DFT-HSE06 run on Ag2Al15NiTi3 (space group Cm) finished: V/N = 16 Å^3/atom
DFT-HSE06 run on SSe3SiSn2 (space group Cm) finished: V/N = 31 Å^3/atom